| crystal | space group | case | method | result |
|---|---|---|---|---|
| Hf₅TiC₅N | P2/m | neutral N interstitial (Nᵢ), periodic cell with 24 atoms | GGA-PBEsol | N(E) within ~0.4 eV of EF 0.224 states/eV per atom |
| Co₂Fe₇ (0001) surface | P3̄m1 | 14.6 Å thick film | HSE | calculated energy band gap 0.0 eV |